Task: estimate the transition-state theory with Eckart tunneling on ωB97M-V//ωB97X-D3(BJ) (ωB97X-V for some structures) result for the protolytic elimination of HCl from RuCl2(CO)3 + CH3OH to form Ru(CH3O)Cl(CO)3 in the gas phase (remark: this method missed its lab check on rates; the pair may be trapped as a complex).
Answer: decadic logarithm of the fraction of reactive collisions in the infinite-pressure limit at 100 °C -9.0, decadic logarithm of the fraction of reactive collisions in the infinite-pressure limit at 200 °C -7.7, decadic logarithm of the fraction of reactive collisions in the infinite-pressure limit at 300 °C -7.1 and decadic logarithm of the fraction of reactive collisions in the infinite-pressure limit at 400 °C -6.7

Task: estimate the transition-state theory with Eckart tunneling on ωB97M-V//ωB97X-D3(BJ) result for the gas-phase ligand exchange Pt(acac)2 + AlI3 → Pt(acac)I + Al(acac)I2 (acac: acetylacetonate) (remark: not checked against measurements; a far lower saddle may exist; overstated, as the saddle lies below the reactants; the pair may be trapped as a complex; another path may be far faster).
Answer: decadic logarithm of the fraction of reactive collisions in the infinite-pressure limit at 100 °C -5.4, decadic logarithm of the fraction of reactive collisions in the infinite-pressure limit at 200 °C -5.7, decadic logarithm of the fraction of reactive collisions in the infinite-pressure limit at 300 °C -5.8 and decadic logarithm of the fraction of reactive collisions in the infinite-pressure limit at 400 °C -5.9

Task: estimate the transition-state theory with Eckart tunneling on ωB97M-V//ωB97X-D3(BJ) result for the protolytic elimination of HF from PtF6 + HI to form PtF5I in the gas phase (remark: this method missed its lab check on rates; in ωB97M-V at 300 °C it's limited by collisions, so only an upper bound; one step's saddle wasn't found in DFT; overstated, as the saddle lies below the reactants; strong spin-orbit coupling is left out).
Answer: decadic logarithm of the fraction of reactive collisions in the infinite-pressure limit at 100 °C 0.0, decadic logarithm of the fraction of reactive collisions in the infinite-pressure limit at 200 °C 0.0, decadic logarithm of the fraction of reactive collisions in the infinite-pressure limit at 300 °C 0.0 and decadic logarithm of the fraction of reactive collisions in the infinite-pressure limit at 400 °C 0.0

Task: estimate the transition-state theory with Eckart tunneling on ωB97M-V//ωB97X-D3(BJ) (ωB97X-V for some structures) result for the exchange reaction WF6(g) + Ga(CH3)3(g) → W(CH3)F5(g) + Ga(CH3)2F(g) (remark: not checked against measurements).
Answer: decadic logarithm of the fraction of reactive collisions in the infinite-pressure limit at 100 °C -13.3, decadic logarithm of the fraction of reactive collisions in the infinite-pressure limit at 200 °C -11.6, decadic logarithm of the fraction of reactive collisions in the infinite-pressure limit at 300 °C -10.5 and decadic logarithm of the fraction of reactive collisions in the infinite-pressure limit at 400 °C -9.7

Task: estimate the transition-state theory with Eckart tunneling on ωB97M-V//ωB97X-D3(BJ) result for the gas-phase oxidative addition IrCp + CH3OH → IrH(CH3O)Cp (remark: this method missed its lab check on rates; needs a change of spin, so may be far slower; another path, which needs no crossing of spins, may set the rate; overstated, as the saddle lies below the reactants; may be far slower at low pressure; strong spin-orbit coupling is left out).
Answer: log10 of the per-collision reaction probability for the singlet pathway at 100 °C in the high-pressure limit 0.0, log10 of the per-collision reaction probability for the singlet pathway at 200 °C in the high-pressure limit -0.2, log10 of the per-collision reaction probability for the singlet pathway at 300 °C in the high-pressure limit -0.9 and log10 of the per-collision reaction probability for the singlet pathway at 400 °C in the high-pressure limit -1.5

Task: estimate the transition-state theory with Eckart tunneling on ωB97M-V//ωB97X-D3(BJ) result for the gas-phase abstraction Ti(N(CH3)2)2Cl2 + CH3 → Ti(N(CH3)2)2Cl + CH3Cl (remark: not checked against measurements).
Answer: decadic logarithm of the fraction of reactive collisions in the infinite-pressure limit at 100 °C -16.2, decadic logarithm of the fraction of reactive collisions in the infinite-pressure limit at 200 °C -13.7, decadic logarithm of the fraction of reactive collisions in the infinite-pressure limit at 300 °C -12.1 and decadic logarithm of the fraction of reactive collisions in the infinite-pressure limit at 400 °C -11.0

Q: What does transition-state theory with Eckart tunneling on ωB97M-V//ωB97X-D3(BJ) give for the gas-phase oxidative addition Mo(EtCp)2 + Si2H6 → Mo(EtCp)2(SiH3)2 (remark: this method missed its lab check on rates; needs a change of spin, so may be far slower; may be far slower at low pressure; a path in another spin may be far faster)?
A: The log_10 P_rxn per collision (triplet PES, T = 100 °C, high-pressure limit) is -12.4, the log_10 P_rxn per collision (triplet PES, T = 200 °C, high-pressure limit) is -11.0, the log_10 P_rxn per collision (triplet PES, T = 300 °C, high-pressure limit) is -10.1 and the log_10 P_rxn per collision (triplet PES, T = 400 °C, high-pressure limit) is -9.4.

Task: estimate the transition-state theory with Eckart tunneling on ωB97M-V//ωB97X-D3(BJ) result for the gas-phase ligand-exchange reaction Co(acac)2 + SiCl4 → Co(acac)Cl + SiCl3OC(CH3)(CHC(CH3)(O)) (acac: acetylacetonate) (remark: not checked against measurements).
Answer: decadic logarithm of the fraction of reactive collisions in the infinite-pressure limit at 100 °C -9.2, decadic logarithm of the fraction of reactive collisions in the infinite-pressure limit at 200 °C -8.4, decadic logarithm of the fraction of reactive collisions in the infinite-pressure limit at 300 °C -7.9 and decadic logarithm of the fraction of reactive collisions in the infinite-pressure limit at 400 °C -7.6

Q: What does transition-state theory with Eckart tunneling on ωB97M-V//ωB97X-D3(BJ) give for MoBr4 + Si2Cl6 → Mo(SiCl3)Br3 + SiBrCl3 (silylation, gas phase) (remark: not checked against measurements)?
A: The decadic logarithm of the fraction of reactive collisions in the infinite-pressure limit at 100 °C is -31.1, the decadic logarithm of the fraction of reactive collisions in the infinite-pressure limit at 200 °C is -25.8, the decadic logarithm of the fraction of reactive collisions in the infinite-pressure limit at 300 °C is -22.3 and the decadic logarithm of the fraction of reactive collisions in the infinite-pressure limit at 400 °C is -19.8.

Task: estimate the transition-state theory with Eckart tunneling on ωB97M-V//ωB97X-D3(BJ) result for the bimolecular oxidative-addition reaction between Ir(CH2CHCH2)(CO)2(g) and HI(g) producing IrH(CH2CHCH2)I(CO)2(g) (remark: this method missed its lab check on rates; overstated, as the saddle lies below the reactants; may be far slower at low pressure).
Answer: decadic logarithm of the fraction of reactive collisions in the infinite-pressure limit at 100 °C -2.9, decadic logarithm of the fraction of reactive collisions in the infinite-pressure limit at 200 °C -3.2, decadic logarithm of the fraction of reactive collisions in the infinite-pressure limit at 300 °C -3.4 and decadic logarithm of the fraction of reactive collisions in the infinite-pressure limit at 400 °C -3.5

Q: What does transition-state theory with Eckart tunneling on ωB97M-V//ωB97X-D3(BJ) give for the gas-phase Ir(C2H4)(acac) + CH3CH2I oxidative addition yielding Ir(C2H4)(C2H5)(acac)I (acac: acetylacetonate) (remark: this method missed its lab check on rates; overstated, as the saddle lies below the reactants; may be far slower at low pressure; backside and radical paths weren't searched)?
A: The decadic logarithm of the fraction of reactive collisions in the infinite-pressure limit at 100 °C is -1.0, the decadic logarithm of the fraction of reactive collisions in the infinite-pressure limit at 200 °C is -2.1, the decadic logarithm of the fraction of reactive collisions in the infinite-pressure limit at 300 °C is -2.8 and the decadic logarithm of the fraction of reactive collisions in the infinite-pressure limit at 400 °C is -3.3.

Task: estimate the transition-state theory with Eckart tunneling on ωB97M-V//ωB97X-D3(BJ) result for the exchange reaction SnCl2(g) + SiH(CH3)3(g) → SnHCl(g) + SiCl(CH3)3(g) (remark: not checked against measurements).
Answer: decadic logarithm of the fraction of reactive collisions in the infinite-pressure limit at 100 °C -14.3, decadic logarithm of the fraction of reactive collisions in the infinite-pressure limit at 200 °C -12.5, decadic logarithm of the fraction of reactive collisions in the infinite-pressure limit at 300 °C -11.3 and decadic logarithm of the fraction of reactive collisions in the infinite-pressure limit at 400 °C -10.4